HSE gives Sr6AsP2N (space group P2_1/c) a computed least direct gap of 1.46 eV and a computed band gap with spin-orbit coupling of 1.41 eV.
r²SCAN gives the yttrium rhodium silicide YRh2Si2 (space group P4/nmm) an elastic constant (C11) of 246 GPa, an elastic constant (C12) of 125 GPa, an elastic constant (C13) of 133 GPa, an elastic constant (C33) of 242 GPa, an elastic constant (C44) of 58.8 GPa and an elastic constant (C66) of 64.3 GPa.
r²SCAN shifted to the HSE06 gap predicts that Y6MgSi2S14 (space group P3) has a refractive index at long wavelengths of 2.50, an electronic permittivity of 6.23, a refractive index at 589 nm of 2.63, a birefringence at long wavelengths of 0.003, a birefringence at 589 nm of 0.001 and a Abbe number of 15.
r²SCAN+rVV10 gives the strontium rhodium arsenide Sr2RhAs (space group Amm2) a plasma frequency of 1.95 eV, a rms Fermi velocity of 3.42 ×10⁵ m/s, a resistivity times mean free path of 50.2 ×10⁻¹⁶ Ω m², a lowest plasma frequency of 1.00 eV, a highest plasma frequency of 3.04 eV and a resistivity times mean free path along best axis of 23.4 ×10⁻¹⁶ Ω m².
r²SCAN predicts that intermetallic Pt2InAl (space group Pmmm) has a unscreened plasma energy of free electrons of 6.60 eV, a least unscreened plasma energy over polarisations of 5.38 eV, a lowest plasmon of 18.14 eV, a plasmonic quality −ε1/ε2 at 633 nm of 0.43, a sunlight absorbed by an opaque piece of 36 % and a daylight through a 10 nm film of 28 %.
r²SCAN gives BaCuAl2 (space group R3m) a computed band gap of 0.00 eV.
r²SCAN predicts that intermetallic MoNi7 (space group P-6m2) has a net magnetic moment of 0.00 μB per atom.
r²SCAN predicts that PrNi2Ge2 (space group I4/mmm) has a states at the Fermi level per eV per atom of its element (Pr 5d) of 0.76, a states at the Fermi level per eV per atom of its element (Ni 3d) of 0.86, a states at the Fermi level per eV per atom of its element (Ge 4s) of 0.042 and a states at the Fermi level per eV per atom of its element (Ge 4p) of 0.35.
r²SCAN predicts that the strontium iridium oxide Sr3Ir2O9 (space group R-3c) has an energy above hull of 26 meV/atom, a cohesive energy of 5.09 eV/atom, a density of 7.21 g/cm³ and a formation energy with spin-orbit coupling of -1.874 eV/atom.
r²SCAN predicts that SrCa2GeN (space group P4/mmm) has a mean Bader basin volume (Sr) of 19.5 Å³, a mean Bader basin volume (Ca) of 15.1 Å³, a mean Bader basin volume (Ge) of 49.5 Å³ and a mean Bader basin volume (N) of 20.0 Å³.
r²SCAN predicts that intermetallic Zr3MoRh2 (space group P4/mmm) has a states at the Fermi level per eV per atom of its element (Zr 4d) of 0.46, a states at the Fermi level per eV per atom of its element (Mo 4d) of 1.02 and a states at the Fermi level per eV per atom of its element (Rh 4d) of 0.38.
r²SCAN + SOC predicts that the rubidium yttrium bismuth selenide Rb2YBiSe4 (space group P2/m) has a valence spin splitting of 0.00 meV, a valence spin splitting coefficient α of 0.00 eV Å, a conduction spin splitting of 0.00 meV and a conduction spin splitting coefficient α of 0.00 eV Å.
r²SCAN predicts that the potassium thallium osmium oxide KTlOs2O8 (space group C2/m) has a mean Bader charge (K) of 0.90 e, a mean Bader charge (Tl) of 0.90 e, a mean Bader charge (Os) of 2.58 e and a mean Bader charge (O) of -0.87 e.
r²SCAN+U shifted to the HSE06 gap predicts that the francium radium nickel fluoride FrRa2Ni2F9 (space group R3m) has a refractive index at 589 nm (across c) of 1.63 and a refractive index at 589 nm (along c) of 1.62.
r²SCAN+rVV10 gives RbTlRhCl6 (space group P312) an electron density of states mass of 9.1 m_e, an effective density of conduction states at 300 K of 6.9e+20 per cm³, a distance to the next conduction band of its spin of 0.98 eV, a hole density of states mass of 19 m_e, an effective density of valence states at 300 K of 2.1e+21 per cm³ and a distance to the next valence band of its spin of 0.90 eV.
r²SCAN predicts that the manganese titanium selenide Mn2TiSe4 (space group Cm) has a states at the Fermi level of 0.10 per eV per atom.